Al(N(CH3)2)2Cl adsorbed on Al-terminated θ-CuAl2(001) by detailed balance with unit sticking on optB88-vdW//rev-vdW-DF2 (remark: the same calculation in rev-vdW-DF2 missed its lab check on binding energies) -> desorption rate constant at 200 °C, log10(k/s⁻¹) -10.0, desorption rate constant at 300 °C, log10(k/s⁻¹) -4.8, desorption rate constant at 400 °C, log10(k/s⁻¹) -1.2
CH3* on Al-terminated RuAl(100) by detailed balance with unit sticking on RPBE//rev-vdW-DF2 (remark: the same calculation in rev-vdW-DF2 missed its lab check on binding energies) -> desorption rate constant at 200 °C, log10(k/s⁻¹) -5.0, desorption rate constant at 300 °C, log10(k/s⁻¹) -1.5, desorption rate constant at 400 °C, log10(k/s⁻¹) 1.0
RuO2(ads) on Ru(10-11) by detailed balance with unit sticking on rev-vdW-DF2 (remark: this method missed its lab check on binding energies) -> desorption rate constant at 200 °C, log10(k/s⁻¹) -47.7, desorption rate constant at 300 °C, log10(k/s⁻¹) -36.2, desorption rate constant at 400 °C, log10(k/s⁻¹) -28.2
SiCl2F2* on Si-terminated NiSi2(111) by detailed balance with unit sticking on rev-vdW-DF2 (remark: this method missed its lab check on binding energies) -> desorption rate constant at 200 °C, log10(k/s⁻¹) 13.2, desorption rate constant at 300 °C, log10(k/s⁻¹) 13.6, desorption rate constant at 400 °C, log10(k/s⁻¹) 13.9
SiH3Cl(ads) on Mo(111) by detailed balance with unit sticking on RPBE//rev-vdW-DF2 (remark: the same calculation in rev-vdW-DF2 missed its lab check on binding energies; some starts fell apart, so it may be short-lived) -> desorption rate constant at 200 °C, log10(k/s⁻¹) 3.8, desorption rate constant at 300 °C, log10(k/s⁻¹) 5.9, desorption rate constant at 400 °C, log10(k/s⁻¹) 7.4
AlBr* on Al-terminated Al3Ti(110) by detailed balance with unit sticking on RPBE//rev-vdW-DF2 (remark: the same calculation in rev-vdW-DF2 missed its lab check on binding energies) -> desorption rate constant at 200 °C, log10(k/s⁻¹) -2.5, desorption rate constant at 300 °C, log10(k/s⁻¹) 0.7, desorption rate constant at 400 °C, log10(k/s⁻¹) 2.9
CH3NCNCH3* on Si-terminated CoSi2(111) by detailed balance with unit sticking on optB88-vdW//rev-vdW-DF2 (remark: the same calculation in rev-vdW-DF2 missed its lab check on binding energies) -> desorption rate constant at 200 °C, log10(k/s⁻¹) -5.9, desorption rate constant at 300 °C, log10(k/s⁻¹) -1.6, desorption rate constant at 400 °C, log10(k/s⁻¹) 1.4
SiH3Cl(ads) on Ir(111) by detailed balance with unit sticking on optB88-vdW//rev-vdW-DF2 (remark: the same calculation in rev-vdW-DF2 missed its lab check on binding energies; some starts fell apart, so it may be short-lived) -> desorption rate constant at 200 °C, log10(k/s⁻¹) 10.7, desorption rate constant at 300 °C, log10(k/s⁻¹) 11.4, desorption rate constant at 400 °C, log10(k/s⁻¹) 11.8
C2H4(ads) on RhAl(110) with Al/Rh termination by detailed balance with unit sticking on optB88-vdW//rev-vdW-DF2 (remark: the same calculation in rev-vdW-DF2 missed its lab check on binding energies) -> desorption rate constant at 200 °C, log10(k/s⁻¹) 5.8, desorption rate constant at 300 °C, log10(k/s⁻¹) 7.6, desorption rate constant at 400 °C, log10(k/s⁻¹) 8.8
CH3F(ads) on Rh(111) by detailed balance with unit sticking on rev-vdW-DF2 (remark: this method missed its lab check on binding energies) -> desorption rate constant at 200 °C, log10(k/s⁻¹) 12.2, desorption rate constant at 300 °C, log10(k/s⁻¹) 12.5, desorption rate constant at 400 °C, log10(k/s⁻¹) 12.6
NO on the Si-terminated C49-TiSi2(021) surface (a < c < b) by detailed balance with unit sticking on RPBE//rev-vdW-DF2 (remark: the same calculation in rev-vdW-DF2 missed its lab check on binding energies; the surface itself rearranges) -> desorption rate constant at 200 °C, log10(k/s⁻¹) -0.9, desorption rate constant at 300 °C, log10(k/s⁻¹) 2.3, desorption rate constant at 400 °C, log10(k/s⁻¹) 4.4
SiHBr3 on a tetragonal MoSi2(110) surface terminated by both Mo and Si atoms by detailed balance with unit sticking on rev-vdW-DF2 (remark: this method missed its lab check on binding energies) -> desorption rate constant at 200 °C, log10(k/s⁻¹) -8.0, desorption rate constant at 300 °C, log10(k/s⁻¹) -3.7, desorption rate constant at 400 °C, log10(k/s⁻¹) -0.7